Crystal, Symmetry, Case, Method, Result
ZrSnTe4 (zirconium tin telluride), Cmc21, "sheet, 1 layer", HSE06+D3(BJ), computed smallest direct gap 1.368 eV
Ga5In2P6As, P1, "Pb_In (next to 2 As and 2 P), 1 in 4", r2SCAN+rVV10, substitution energy 1.8 eV
TlF (thallium fluoride), Pmmn, "(010)-oriented surface, 4.4 Å film", HSE06, computed smallest direct gap 4.823 eV
Ti3C2N, Immm, "(010) surface, 10.6 Å film", SevenNet-0 (machine-learned potential), surface energy 1.8 J/m2